Formula; System; Functional; Result
P21/c monoclinic phase of Hf0.5Zr0.5O2 with Ce dopants occupying 3.12% of cation sites; stress-free, one quasi-random Zr16Hf15CeO64 cell; r2SCAN+rVV10; "monoclinic β angle 99.1 °; crystal volume per cation-sublattice site 34.89 Å³"
monoclinic (P21/c) Hf0.5Zr0.5O2 where Ga occupies 6.25% of the cation sites and F occupies 3.12% of the anion sites; stress-free, one quasi-random Hf15Zr15Ga2O62F2 cell; r2SCAN+rVV10; "monoclinic β angle 99.1 °; crystal volume per cation-sublattice site 34.62 Å³"
P21/c monoclinic phase of Hf0.5Zr0.5O2 with Sr dopants at 3.12% of cation sites and charge-neutralizing O vacancies at 1.56% of sites; clamped to the polar phase's (001) plane at -2% biaxial strain, in its own lowest orientation, one quasi-random Zr16Hf15SrO63 cell; r2SCAN+rVV10; "monoclinic β angle 97.8 °; crystal volume per cation-sublattice site 33.85 Å³; (σxx + σyy)/2 with z along the plane normal, tensile positive -9.4 GPa"
P21/c monoclinic phase of HfO2 with Ti dopants occupying 12.5% of cation sites; clamped to the polar phase's (001) plane at +2% biaxial strain, in its own lowest orientation, one quasi-random Hf28Ti4O64 cell; r2SCAN+rVV10; "monoclinic β angle 99.6 °; crystal volume per cation-sublattice site 33.78 Å³; (σxx + σyy)/2 with z along the plane normal, tensile positive -0.3 GPa"
monoclinic HfO2 (P21/c) with uncompensated O vacancies on 1.56% of O sites; clamped to the polar phase's (001) plane at +2% biaxial strain, in its own lowest orientation, Hf32O63 cell; r2SCAN+rVV10; "monoclinic β angle 99.7 °; crystal volume per cation-sublattice site 34.39 Å³; (σxx + σyy)/2 with z along the plane normal, tensile positive -0.1 GPa"
monoclinic P21/c Hf0.5Zr0.5O2 co-doped with Ga (12.5%) and Ta (12.5%) on the cation sublattice; stress-free, one quasi-random Hf12Zr12Ga4Ta4O64 cell; r2SCAN+rVV10; "monoclinic β angle 98.5 °; crystal volume per cation-sublattice site 33.89 Å³"
monoclinic P21/c Hf0.5Zr0.5O2 co-doped with Gd (12.5%) and Nb (12.5%) on the cation sublattice; stress-free, one quasi-random Hf12Zr12Gd4Nb4O64 cell; r2SCAN+rVV10; "monoclinic β angle 98.9 °; crystal volume per cation-sublattice site 35.07 Å³"
P21/c monoclinic phase of ZrO2 with Sm dopants at 18.8% of cation sites and charge-neutralizing O vacancies at 4.69% of sites; stress-free, one quasi-random Zr26Sm6O61 cell; r2SCAN+rVV10; "monoclinic β angle 98.1 °; crystal volume per cation-sublattice site 36.43 Å³"
monoclinic P21/c HfO2 with 12.5% of the cation sites substituted by Ta and 3.12% left vacant for charge compensation; stress-free, one quasi-random Hf27Ta4O64 cell; r2SCAN+rVV10; "monoclinic β angle 99.3 °; crystal volume per cation-sublattice site 33.90 Å³"
monoclinic (P21/c) Hf0.75Zr0.25O2 with Sc on 6.25% of the cation sites and compensating vacancies on 1.56% of the O sites; stress-free, one quasi-random Hf23Zr7Sc2O63 cell; r2SCAN+rVV10; "monoclinic β angle 99.3 °; crystal volume per cation-sublattice site 34.43 Å³"
P21/c monoclinic phase of ZrO2 with Gd dopants at 12.5% of cation sites and charge-neutralizing O vacancies at 3.12% of sites; stress-free, one quasi-random Zr28Gd4O62 cell; r2SCAN+rVV10; "monoclinic β angle 98.7 °; crystal volume per cation-sublattice site 35.87 Å³"
Al:Hf0.5Zr0.5O2, monoclinic P21/c, with Al on 6.25% of cation sites, compensating V_O on 1.56% and uncompensated V_O on 1.56% of O sites; stress-free, one quasi-random Hf15Zr15Al2O62 cell; r2SCAN+rVV10; "monoclinic β angle 99.1 °; crystal volume per cation-sublattice site 34.24 Å³"